[HSE] IrTe2Cl in R3m: computed smallest direct gap = 1.68 eV, computed E_gap with SO coupling = 0.54 eV, computed lowest direct bandgap including spin-orbit interaction = 1.26 eV
[r²SCAN] rhombohedral Ba2Pd6SbP in R-3m: density of states at the Fermi level = 0.51 per eV per atom
[r²SCAN] orthorhombic AgZn3Ga in Cmcm: imaginary dielectric function ε2 (interband only) at 0.5 eV = 61, imaginary dielectric function ε2 (interband only) at 0.75 eV = 53, imaginary dielectric function ε2 (interband only) at 1 eV = 45, imaginary dielectric function ε2 (interband only) at 1.25 eV = 46, imaginary dielectric function ε2 (interband only) at 1.5 eV = 42, imaginary dielectric function ε2 (interband only) at 2 eV = 37
[r²SCAN] orthorhombic niobium oxyphosphate in Pnma: average partial charge on niobium by Bader partitioning = 2.96 e, average partial charge on phosphorus by Bader partitioning = 3.91 e, average partial charge on oxygen by Bader partitioning = -1.37 e
[r²SCAN+rVV10] Ba2HgO2At2 in C2/m: E(VB) − E(VB−1) = 0.05 eV
[r²SCAN] V2MnCoIr2Al2 in P-4m2: atomic volume = 13.2 Å³ per atom
[r²SCAN] monoclinic Ba3InSi in C2/m: elastic constant C11 = 31.3 GPa, elastic constant C12 = 11.3 GPa, elastic constant C13 = 6.4 GPa, elastic constant C22 = 34.1 GPa, elastic constant C23 = 11.8 GPa, elastic constant C33 = 38.8 GPa
[r²SCAN] monoclinic Ca2Mn2C2N in C2/m: number of 3d electrons per manganese atom in filled states = 5.7, normalized first moment of the occupied Mn 3d projected density of states about EF = -3.06 eV, number of 2p electrons per carbon atom in filled states = 3.6, normalized first moment of the occupied C 2p projected density of states about EF = -3.70 eV, number of 2p electrons per nitrogen atom in filled states = 4.5, normalized first moment of the occupied N 2p projected density of states about EF = -4.48 eV
[r²SCAN] SrPtSn2Ge in I4mm: intraband plasma frequency = 3.80 eV, √⟨v_F²⟩ = 7.29 ×10⁵ m/s, interconnect figure of merit ρλ = 26.2 ×10⁻¹⁶ Ω m², minimum plasma energy ħω_p = 3.76 eV, maximum plasma frequency = 3.82 eV, ρλ product along the best axis = 23.8 ×10⁻¹⁶ Ω m²
[r²SCAN+U] monoclinic LiNi(CO3)(SO4) in P2_1: energy separation to the next valence band of the same spin = 0.03 eV
[r²SCAN+rVV10] monoclinic La4CSeS2 in P2/m: ratio of absorption cross-section to particle volume for a small sphere suspended in water at wavelengths of 400 to 700 nm = 15 μm²/μm³, ratio of absorption cross-section to particle volume for a small sphere suspended in water at wavelengths of 700 to 1350 nm = 20 μm²/μm³
[GW (G0W0 from r²SCAN)] Ga4SnSb2Te in I-42m: computed smallest direct gap = 0.73 eV, VBM quasiparticle weight Z = 0.75, QP renormalization factor Z_CBM = 0.76, computed E_gap with SO coupling = 0.54 eV, computed lowest direct bandgap including spin-orbit interaction = 0.54 eV